Simulation summary

LAK ΔSCF on r2SCAN geometries run on non-crystalline InGaZnO₄ formed by cooling at 270 kelvin per picosecond, In atom (neighbours O at 2.12, 2.14, 2.16, 2.17 and 2.17 Å; nearest metal In at 3.02 Å), pristine, quenched model 2 (remark: not checked against measurements; a learned potential made the glass) finished: In 3d core-level shift (CLS) from the mean In binding energy in the pristine film = 0.24 eV